optB88-vdW//r²SCAN+rVV10 predicts that the reaction O-H* + Ru(EtCp)2 → O-Ru(EtCp)* + EtCpH (Ru(EtCp)2 = bis(ethylcyclopentadienyl)ruthenium) at a full inhibitor layer of acetic acid (bound by AcOH + OH* → C2H3O2* + H2O; 6.7 per nm²), less one molecule per cell, on OH-terminated amorphous HfO2 (6.7 OH nm⁻²) (surface cell area 1.19 nm²) (remark: not checked against measurements; a surface atom is drawn up, over an unknown barrier; an unconfirmed saddle; one patch of a glass that a learned potential made) has an apparent barrier (transition state vs. separated reactants) of 1.49 eV, an activation energy E_a referenced to the adsorbed state of 2.35 eV and a transition-state destabilization by the inhibitor (positive if raised), inhibited minus uninhibited surface at their respective best sites of 1.08 eV.